Computed values

orthorhombic Li5Ti3Ge2B5O20 [Cmcm] | r²SCAN | atomic volume 8.3 Å³ per atom
monoclinic PbNi(CN)4 [P2/c] | HSE06 | calculated minimum vertical gap between the valence and conduction bands 3.68 eV
orthorhombic KPt2 [Pmma], wavelength: 633, thickness: 10 | PBEsol, from the optical spectrum | Drude plasma frequency 6.33 eV
tetragonal Ti3ZnAl [I4mm] | r²SCAN (remark: the magnetic order is undecided) | maximum local moment m_max 0.76 μ_B | net magnetization 0.13 T | magnitude of the spin polarisation P at the Fermi energy 30 %
ZrCuSn [P63mc] | PBEsol | bulk resistivity at room temperature 49.1 micro-ohm cm
rhombohedral TlLaO2 [R-3m] | r²SCAN | crystal density 8.08 g/cm3 | cohesive energy Ec 5.36 eV atom⁻¹
cubic KScH3 [Pm-3m] | r²SCAN (remark: the magnetic order is undecided) | maximum local moment m_max 0.17 μ_B | net magnetization 0.00 T | magnitude of the spin polarisation P at the Fermi energy 0.0 % | FM stabilisation energy against the most favourable competing order -3 meV per magnetic atom
cubic Ba2RhH6 [Fm-3m] | r²SCAN | bulk resistivity at room temperature 19.6 micro-ohm cm
hexagonal Zr2TlN [P6_3/mmc] | PBEsol | phonon-limited resistivity along the most conductive direction at 300 K 34.40 micro-ohm cm | ratio of the resistivity along the least conductive direction to that along the most conductive 1.01 | ρph(77 K) from Ziman's resistivity formula 4.61 micro-ohm cm | temperature coefficient of the phonon-limited resistivity at 300 K 0.39 % per K | τ_Drude(300 K) 12.3 fs | ħω_p (PBEsol) 3.39 eV
tetragonal Rh2MoO6 [P4_2/mnm] | r²SCAN | crystal density 6.85 g/cm3 | ΔE vs. competing phases -14 meV atom⁻¹ | cohesive energy Ec 5.16 eV atom⁻¹ | DOS(EF) 0.27 per eV per atom
monoclinic InSnSbO6 [Cm] | a calculation of effective masses (r2SCAN on HSE06's structure, without spin-orbit coupling) | ⟨mh*⟩ 4.87 m₀ | conduction-band density of states effective mass 0.27 m₀ | lightest principal electron mass 0.24 m₀ | heaviest principal electron mass 0.32 m₀ | CB to CB+1 separation ΔE at the CBM k-point 3.39 eV | density of states effective mass of holes mdh 10.49 m₀
PtAlSi [F-43m], wavelength: 633, thickness: 10 | PBEsol | minimum principal-axis plasma energy ħω_p,min 7.11 eV | optical reflectance for 633 nm light 50 % | −ε1/ε2 at 633 nm 0.81 | lightness index L* 60 | CIELAB red–green component 19 | b* -4